Q: What does DFT-r2SCAN give for HoNiPb5 [P2/m]?
A: The density is 10.86 g/cm³, the energy above competing phases is 45 meV/atom and the states at Fermi level is 0.55 per eV per atom.